Calculated properties

r²SCAN gives Al3FeMn2 (P4/mmm) a Fermi-level DOS projected onto Mn 3d orbitals (per eV per Mn atom) of 0.65, a Fermi-level DOS projected onto Fe 3d orbitals (per eV per Fe atom) of 0.79 and a Fermi-level DOS projected onto Al 3p orbitals (per eV per Al atom) of 0.17.

r²SCAN gives CaMg3Al8 (P3m1) a Fermi-level DOS projected onto Ca 3d orbitals (per eV per Ca atom) of 0.39 and a Fermi-level DOS projected onto Al 3p orbitals (per eV per Al atom) of 0.31.

r²SCAN gives ZnAuAgMn (F-43m) a Fermi-level DOS projected onto Mn 3d orbitals (per eV per Mn atom) of 0.45, a Fermi-level DOS projected onto Ag 4d orbitals (per eV per Ag atom) of 0.042, a Fermi-level DOS projected onto Au 5d orbitals (per eV per Au atom) of 0.062 and a Fermi-level DOS projected onto Zn 3d orbitals (per eV per Zn atom) of 0.005.

r²SCAN predicts that AgCu3 (C2/m) has a Fermi-level DOS projected onto Cu 3d orbitals (per eV per Cu atom) of 0.099 and a Fermi-level DOS projected onto Ag 4d orbitals (per eV per Ag atom) of 0.050.